Computed values

DFT (PBEsol) gives Re3B (C2/m, monoclinic) a net magnetization of 0.0 μB/atom.

r2SCAN meta-GGA gives RbPt2Ge2 (I4/mmm) an enthalpy of formation of -0.5 eV atom⁻¹.

r2SCAN meta-GGA gives LuMg3 (P4/nmm, tetragonal) an average volume per atom of 24 A^3/atom.

r2SCAN+rVV10 gives the (210) surface of LaNiSnH (Pnma) (no spin) a work function φ of 3.0 eV.

r2SCAN+rVV10 predicts that CuGeI3 (P3m1, trigonal) has an enthalpy of formation of -0.2 eV atom⁻¹.

RPBE gives LaIr3(0001) surface (R-3m, rhombohedral) a RPBE adsorption energy of N of -0.56 eV, a RPBE adsorption energy of O of -0.83 eV and a nitrogen adsorption energy minus oxygen adsorption energy calculated with the RPBE functional of 0.26 eV.

r2SCAN+rVV10 predicts that ThHgSn4(001) surface (P4/mmm, tetragonal) has an E_surf of 0.4 J/m².

r2SCAN meta-GGA predicts that SrCuSb (P63/mmc, hexagonal) has a crystallographic density Dx of 5.79 g/cm3, an energy relative to competing phases of -55 meV/atom and a crystal binding energy relative to isolated atoms of 3.58 eV atom⁻¹.

r2SCAN+rVV10 predicts that scandium orthoaluminate (R3m, rhombohedral) has a crystallographic density Dx of 3.86 g/cm3 and a crystal binding energy relative to isolated atoms of 6.89 eV atom⁻¹. As measured, ScAlO3 (perovskite, Pnma) has a density of 4.28 g/cm³.

DFT (PBE) predicts that CaTa3Mo2N4 (P21/m, monoclinic) has a net magnetization of 0.0 μB/atom.

r2SCAN+rVV10 predicts that pyrochlore-type lead titanium oxide(311) surface has an E_surf of 0.6 J/m².

r2SCAN meta-GGA gives CaSbAsO6 (P312, trigonal) a net magnetization of 0.0 μB/atom.

r2SCAN meta-GGA predicts that RhBe (Pm-3m, cubic) has an average volume per atom of 11 A^3/atom.

VASP (PBE+U) predicts that the (Sr, O) pair in the GaN host has a defect level position above Ev of 0.5334 eV, a decimal logarithm of the coefficient of hole capture of -6.50 cm³/s, a DLTS peak temp. of 246 K and an emitted photon energy hν of 2.27 eV.

r2SCAN meta-GGA predicts that K26Si6O25 (P3, trigonal) has an enthalpy of formation of -2.1 eV atom⁻¹.

VASP (PBE, rigid bands) predicts that Br|Si1Ge4Si1|Br at +2% strain with 20×10¹² electrons per cm² has a Stark shift of the band gap of -53 meV, a gate voltage Vg of 1.39 V and a capacitive equivalent thickness of 1.59 nm.